Simulation summary

1. A15 Fe: DFT (r2SCAN) density of states within about 0.2 eV of the Fermi level 0.765 states/eV per atom, spin polarisation near the Fermi level -67.77 %, largest spin moment on one atom 2.819 μB; vs lab value: Fe (γ (fcc), Fm-3m): ordered moment 0.7 μB (for Fe, approximate, metastable γ-Fe at low temperature)